{"formula": "gas-phase dissociative electron attachment e⁻ + Zr(iPr)Cl3 → ZrCl3 + iPr⁻", "xc": "B2GP-PLYP-D3(BJ)//ωB97X-D3(BJ)", "remark": "not checked against measurements", "Eth (thermochemical, 0 K) [eV]": 3.09}